DD-PBE0 on HSE06 geometries predicts that Al on Zr's site next to N on O's site in HfZrO4 (space group Pc) (polar orthorhombic phase, Hf and Zr in alternate (001) planes, charge +1, spin 1/2, on the O site with 1 Hf and 2 Zr at a mean 2.11 Å, about C1 symmetry, nucleus: Zr with 7 O at 2.09 to 2.31 Å, 3.13 Å from the atom with the most spin) has a ⁹¹Zr quadrupole coupling constant C_Q of 23.6 MHz and a Voronoi spin population of the atom of 0.008 electrons.
r²SCAN molecular dynamics gives one impact of a neutral 25 eV Ar atom on TiN(111), with a full layer of NH in the places of the next N (incident along the normal, on a line that passes 1.44 Å from H 1.0 Å above the top and 1.54 Å from H 1.0 Å above the top, slab at 0 K, depths below the host's highest atom, negative above it) (remark: one trajectory, not a mean) a ΔPE at 1.2 fs of -0.03 eV, a ΔPE at 7.1 fs of 0.03 eV, a ΔPE at 13 fs of 0.64 eV, a ΔPE at 19 fs of 2.84 eV, a ΔPE at 26.6 fs of 8.13 eV and a ΔPE at 36.8 fs of 16.95 eV.